DFT results

compound  symmetry  system  functional  remark  result
palladium silicide Pd3Si2  R-3m  biaxial ε∥ = -2.4%, (0001) plane  HSE06 hybrid DFT  doubtful  energy relative to the unstrained cell 13.91 meV/atom
AlV2C MAX phase  -  biaxial ε∥ = -0.5%, (10-10) plane  PET-OMAD-S (machine-learned potential)  -  energy relative to the unstrained cell 0.581 meV/atom; mean in-plane stress, positive in tension -1.692 GPa
lithium gold hydride LiAuH2  R-3m  -3% strain applied along the [11-20] axis  MACE-MPA-0 (machine-learned potential)  -  energy relative to the unstrained cell 0.946 meV/atom; uniaxial stress, positive in tension -0.911 GPa
CaCuO2  P4/mmm  +3% biaxial strain in the (100) plane  PET-OMAD-S (machine-learned potential)  -  energy relative to the unstrained cell 13.02 meV/atom; mean in-plane stress, positive in tension 5.747 GPa
ZnCu2SiS4  Pc  -2% strain applied along the [100] axis  DFT (PBEsol)  -  energy relative to the unstrained cell 3.374 meV/atom; uniaxial stress, positive in tension -3.071 GPa
beryllium magnesium cadmium telluride BeMgCd2Te4  P-42m  biaxial ε∥ = +1.6%, (001) plane  PET-OMAD-S (machine-learned potential)  -  energy relative to the unstrained cell 2.113 meV/atom; mean in-plane stress, positive in tension 0.676 GPa
Al2MgO4 spinel  -  biaxial ε∥ = -1.6%, (111) plane  rigid-ion Morse (force field)  -  energy relative to the unstrained cell 6.340 meV/atom; mean in-plane stress, positive in tension -6.897 GPa
Cd3MgSeTe3  P3m1  +1.5% strain along the [11-20] axis, no transverse cell relaxation  rMS-RPBEl  -  energy relative to the unstrained cell 0.884 meV/atom; uniaxial stress, positive in tension 0.801 GPa
ScGaAl2N4  P-42m  -3% uniaxial strain along [001]  DFT (PBEsol)  -  energy relative to the unstrained cell 3.835 meV/atom; uniaxial stress, positive in tension -3.211 GPa
yttrium bismuth oxide Y2BiO2  I4/mmm  +4.5% strain along the [100] axis, no transverse cell relaxation  HSE06 hybrid DFT  doubtful  energy relative to the unstrained cell 16.36 meV/atom
RuAl2  I4/mmm  -1.5% uniaxial strain along [110]  r2SCAN meta-GGA  -  energy relative to the unstrained cell 3.016 meV/atom; uniaxial stress, positive in tension -4.813 GPa
anatase (TiO2)  -  shear strain of +4.5% between the [100] and [001] directions  GFN1-xTB (tight binding)  -  energy relative to the unstrained cell 2.747 meV/atom; shear stress 2.035 GPa
francium potassium fluoride FrK2F3  P-3m1  +2.4% strain along the [0001] axis, no transverse cell relaxation  DFT (PBEsol)  -  energy relative to the unstrained cell 1.648 meV/atom; uniaxial stress, positive in tension 1.023 GPa
rock-salt BaO  Fm-3m  biaxial ε∥ = -1.2%, (001) plane  rigid-ion Morse (force field)  -  energy relative to the unstrained cell 2.962 meV/atom; mean in-plane stress, positive in tension -1.966 GPa
Be2PN3  Cmc2_1  -0.75% strain applied along the [001] axis  r2SCAN meta-GGA  -  energy relative to the unstrained cell 0.790 meV/atom; uniaxial stress, positive in tension -4.336 GPa
Al4P3As  R3m  biaxial ε∥ = -0.5%, (0001) plane  r2SCAN meta-GGA  -  energy relative to the unstrained cell 0.656 meV/atom; mean in-plane stress, positive in tension -0.996 GPa
SnPb5S5Se  P3m1  biaxial ε∥ = +2.4%, (0001) plane  PET-MAD-S 1.6 (machine-learned potential)  -  energy relative to the unstrained cell 6.613 meV/atom; mean in-plane stress, positive in tension 1.656 GPa
MgCdZnO3  P3m1  +0.75% uniaxial strain along [1-100]  r2SCAN meta-GGA  -  energy relative to the unstrained cell 0.207 meV/atom; uniaxial stress, positive in tension 0.703 GPa
Ca3GaO  Pm-3m  +1.6% biaxial strain in the (001) plane  r2SCAN+rVV10  doubtful: the k-mesh, or the interpolation on it, may be too coarse  energy relative to the unstrained cell 3.014 meV/atom; mean in-plane stress, positive in tension 1.421 GPa
InGaAl2P4  P-42m  +2.4% uniaxial strain along [001]  r2SCAN meta-GGA  -  energy relative to the unstrained cell 3.339 meV/atom; uniaxial stress, positive in tension 2.134 GPa
indium aluminum selenide In3AlSe6  R3  biaxial ε∥ = +0.75%, (0001) plane  r2SCAN+SOC  -  energy relative to the unstrained cell 1.188 meV/atom; mean in-plane stress, positive in tension 1.012 GPa
aluminum arsenide AlAs  -  -3% strain applied along the [110] axis  LAK  -  energy relative to the unstrained cell 8.595 meV/atom; uniaxial stress, positive in tension -3.940 GPa
Si5C3  I-42m  -1.5% strain applied along the [001] axis  SevenNet-l3i5 (machine-learned potential)  -  energy relative to the unstrained cell 1.282 meV/atom; uniaxial stress, positive in tension -2.131 GPa
Ga2AlN3  P3m1  -1.5% uniaxial strain along [0001]  PET-MAD-S 1.6 (machine-learned potential)  -  energy relative to the unstrained cell 3.204 meV/atom; uniaxial stress, positive in tension -6.113 GPa
potassium rubidium thallium oxide KRbTl2O2  Cm  biaxial ε∥ = -0.8%, (010) plane  DFT (PBEsol)  -  energy relative to the unstrained cell 0.468 meV/atom; mean in-plane stress, positive in tension -0.393 GPa
yttrium scandium indium nitride Y2ScInN4  P4/mmm  biaxial ε∥ = +1.5%, (001) plane  DFT (PBEsol)  -  energy relative to the unstrained cell 6.488 meV/atom; mean in-plane stress, positive in tension 5.074 GPa
orthorhombic SiS2  Ibam  -2.25% uniaxial strain along [010]  PBEsol+D3(BJ)  doubtful: it relaxed to a cell whose proportions differ from the given one's by over 8%  energy relative to the unstrained cell 0.242 meV/atom; uniaxial stress, positive in tension -0.128 GPa
strontium calcium sulfide SrCa3S4  P4/mmm  -1.5% strain applied along the [110] axis  PET-OMat-S (machine-learned potential)  -  energy relative to the unstrained cell 2.019 meV/atom; uniaxial stress, positive in tension -1.809 GPa
ScZrW4 intermetallic  F-43m  biaxial ε∥ = -1.5%, (111) plane  PET-OMAD-S (machine-learned potential)  -  energy relative to the unstrained cell 8.416 meV/atom; mean in-plane stress, positive in tension -5.065 GPa
yttrium lutetium zirconium phosphide YLu3Zr2P6  Amm2  biaxial ε∥ = +1.5%, (010) plane  PET-OMAD-S (machine-learned potential)  -  energy relative to the unstrained cell 6.574 meV/atom; mean in-plane stress, positive in tension 3.479 GPa
Ta3Nb3As3Sb2P  C2  -1.5% biaxial strain in the (001) plane  r2SCAN+SOC  -  energy relative to the unstrained cell 10.09 meV/atom; mean in-plane stress, positive in tension -6.024 GPa
YNbSe4  C2/c  -1% biaxial strain in the (010) plane  r2SCAN meta-GGA  -  energy relative to the unstrained cell 2.100 meV/atom; mean in-plane stress, positive in tension -1.342 GPa